Within HSE06+D3, Al2SeSCl2 [#6] is found to have an E_onset (α = 10 μm⁻¹) of 5.396 eV, a spectral reflectance at 589 nm of 10.63 %, a n(589 nm) of 1.968, an extinction coefficient κ (λ = 589 nm) of 0.000, a n(193 nm) of 2.844 and an extinction coefficient κ (λ = 193 nm) of 0.626.

Within HSE12, Ta3SBr7 [#8] (+3% axial strain along [010] at fixed cross-section) is found to have an E_onset (α = 10 μm⁻¹) of 1.999 eV, a spectral reflectance at 589 nm of 25.08 %, a n(589 nm) of 2.756, an extinction coefficient κ (λ = 589 nm) of 0.779, a n(193 nm) of 2.329 and an extinction coefficient κ (λ = 193 nm) of 0.781.

BeAg2SnTe3S [P1] was studied in r2SCANh, where its E_onset (α = 10 μm⁻¹) equals 1.994 eV, its spectral reflectance at 589 nm equals 37.94 %, its n(589 nm) equals 4.013, its extinction coefficient κ (λ = 589 nm) equals 0.859, its n(193 nm) equals 2.018 and its extinction coefficient κ (λ = 193 nm) equals 2.121.

Within mBEEF, Sr3MoO6 [C2/m] (at 20 GPa) is found to have an E_onset (α = 10 μm⁻¹) of 3.453 eV, a spectral reflectance at 589 nm of 15.59 %, a n(589 nm) of 2.305, an extinction coefficient κ (λ = 589 nm) of 0.000, a n(193 nm) of 1.407 and an extinction coefficient κ (λ = 193 nm) of 0.105.